DFT results

[MACE-MPA-0 (machine-learned potential)] magnesium cadmium zinc oxide Mg₃CdZn₂O₆ (Cm): compression modulus = 110 GPa
[DFT (PBE)] cobalt palladium silicide CoPdSi₂ (P2₁), +0.8% biaxial strain in the (001) plane: lattice parameter a = 4.677 Å, cell parameter along the b axis = 4.701 Å, c-axis length = 4.608 Å, volumetric mass density = 7.266 g/cm^3, ⟨d_NN⟩ = 2.400 Å, shortest bond length from Co to its first coordination sphere = 2.368 Å
[vdW-DF-C09] TaCo2Sn (Fm-3m) (remark: doubtful: the smearing may have much effect on the result): near-Fermi-level density of states (DOS, window half-width ≈ 0.2 eV) = 1.148 states/eV per atom, average Fermi velocity = 1.695 10⁵ m/s, spin polarization around the Fermi energy = -59.29 %, highest spin magnetic moment among all atomic sites = 0.626 Bohr magnetons
[DFT-LDA] cubic dicalcium germanide: calculated smallest direct gap = 0.472 eV